Computed values

Formula	Symmetry	Method	Elastic constant C44 [GPa]
LiAsO2	R-3m	SevenNet-l3i5+D3(BJ) (machine-learned potential)	53.35